DFT results

compound	space group	case	functional	remark	specific surface energy [J m-2]
tetragonal Na₂CdSiSe₄	No. 82	(100) slab, 13.4 Å film	PET-MAD-S 1.6 (machine-learned potential)	-	0.26
tetragonal LaSc₂Al₃	No. 123	(110) slab, 4.9 Å film	LDA	doubtful: it includes the strain energy of another functional's geometry	1.29
monoclinic LaNbO₄	No. 13	(010) slab, 11.3 Å film	r²SCAN	-	1.10
MoNi3	Pmmn	(001) surface, 8.8 Å film	PBEsol	-	3.05
hexagonal ScAgSn	No. 187	(11-20) slab, 4.7 Å film	SCAN	doubtful: it includes the strain energy of another functional's geometry	1.13
orthorhombic ordered Ge₀.₅Si₀.₅O₂	No. 65	(010) slab, 12.3 Å film	rigid-ion Morse (force field)	-	1.85
orthorhombic NbW₆Mo₅	No. 71	(001) slab, 20.1 Å film	PET-OMAD-S (machine-learned potential)	-	3.27
monoclinic CsAsF₄	No. 5	(100) slab, 15.2 Å film	r2SCAN-L	doubtful: it includes the strain energy of another functional's geometry	0.10
tetragonal Pd₂AuGa₂	No. 127	(100) slab, 7.1 Å film	PBEsol	-	1.45
tetragonal SrMgPd₂Ga	No. 119	(100) slab, 8.4 Å film	mBEEF	doubtful: it includes the strain energy of another functional's geometry	0.90
hexagonal RuCoNi₂	No. 187	(11-20) slab, 5.1 Å film	WC	doubtful: it includes the strain energy of another functional's geometry	3.10
tetragonal HfAgZn	No. 129	(001) slab, 10.7 Å film	LDA	doubtful: it includes the strain energy of another functional's geometry	2.64
Mg4Sc3Ag	P4/mmm	(110) surface, 12.3 Å film	HISS	doubtful: it includes the strain energy of another functional's geometry	1.09
tetragonal YSc₂ZrSb₂	No. 107	(100) slab, 8.3 Å film	PBEsol	-	1.30
Mn2Fe	C2/m	(100) surface, 8.6 Å film	MEAM (force field)	-	1.67
tetragonal Ca₆AuAg	No. 139	(100) slab, 7.8 Å film	r²SCAN	-	0.56
rhombohedral Co₂NiCu	No. 160	(11-20) slab, 7.4 Å film	HSE06	doubtful: it includes the strain energy of another functional's geometry	1.52
tetragonal PtNi₂Ga	No. 119	(100) slab, 5.6 Å film	HSE06	doubtful: it includes the strain energy of another functional's geometry	1.90
NaFeF3	Pnma	(001) surface, 8.1 Å film	PBEsol	-	0.46
Pt5NiGeSi2	Amm2	(010) surface, 5.8 Å film	r²SCAN	-	1.71
YIrZn	Cmcm	(100) surface, 8.3 Å film	r2SCAN+SOC	doubtful: it includes the strain energy of another functional's geometry	1.50
tetragonal MgMo₄Ir₅	No. 123	(110) slab, 7.8 Å film	PBEsol	-	3.22
tetragonal Tl₂HgSnTe₄	No. 121	(100) slab, 16.8 Å film	HISS+SOC	doubtful: it includes the strain energy of another functional's geometry	0.14
trigonal Mg₃Pd₄Al₂	No. 164	(10-11) slab, 10.3 Å film	rev-vdW-DF2	doubtful: it includes the strain energy of another functional's geometry	1.51